Calculations on Ni3V2 (Cmcm) with DFT (r2SCAN) yield a volume of 11.5 Å³/atom.
With MS2, we obtain for a molybdenum-on-iron substitution in CuFeGe4 (Fmmm) (1/4 substitution) a density of states within about 0.4 eV of the Fermi level of 0.442 states/eV per atom.
Calculations on BaIS (010) (C2/m) (9.5 Å thick film) with DFT (r2SCAN) yield a calculated smallest direct gap of 1.770 eV.
Calculations on a sheet of Cu2MoCl6 (R3) (2 layers) with r²SCAN+D3(BJ) yield a density of states within about 0.2 eV of the Fermi level of 0.559 states/eV per atom, a spin polarisation near the Fermi level of 99.99 % and a largest spin moment on one atom of 1.812 μB.
Calculations on the neutral germanium vacancy in GeMn3Nb2 (R-3m) (24 atoms/cell) with HSEsol yield a density of states within about 0.4 eV of the Fermi level of 0.717 states/eV per atom, a spin polarisation near the Fermi level of 10.07 % and a largest spin moment on one atom of 3.769 μB.
Calculations on CoGa4Rh3 (110) (P4/mmm) (6.3 Å thick film) with DFT (PBEsol) yield a magnetic moment of 0.03 μB/atom.
Calculations on Fe substituting for Co in HfCo2 (Fd-3m) (1 in 16) with DFT (PBEsol) yield a lattice constant a of 6.765 Å, a mean distance from the doped site to its 6 nearest neighbours of 2.378 Å and a change in volume per atom of 0.348 %.
With DFT (r2SCAN), we obtain for CuGaY2 (110) (Fm-3m) (12.3 Å thick film) a mean distance to the nearest neighbour of 2.940 Å, a distance between the film's outermost nuclei of 10.05 Å and a shortest distance between two atoms of 2.821 Å.